- F-terminated m-ZrO₂(1̄11) (18.0 F nm⁻²), reaction Zr* + DME(g) → Zr(DME)* (DME = 1,2-dimethoxyethane) at a top Zr atom (originally bonded to 6 F; already out on the surface, 6.4 Å from its lattice site), surface: rebuilt, cell area: 1.33 nm²: r2SCAN+rVV10 (remark: not checked against measurements; includes a rearrangement of the surface; the surface has many rebuilt forms, and lower ones may exist; the surface is metastable, as it has a lower form) ligand uptake energy (negative = exothermic) -2.43 eV
- 5-coordinated surface site of GaF₃ (011̄2), reaction Ga(SCH3)* + F* + CH3SH(g) → Ga(SCH3)2* + HF(g) at a top Ga atom (originally bonded to 5 F), in-plane supercell area: 2.01 nm2: ωB97M-V//r2SCAN+rVV10 (remark: not checked against measurements; a state may be metastable) ligand uptake energy (negative = exothermic) -0.04 eV